TiNbIr2SiGe (P-6m2, hexagonal) (2/2 superlattice) was studied in r2SCAN+SOC (remark: doubtful: the cell's symmetry or starting geometry may have kept it from a lower structure), where its D(E) averaged from about 0.4 eV below to about 0.4 eV above EF equals 0.479 states/eV per atom.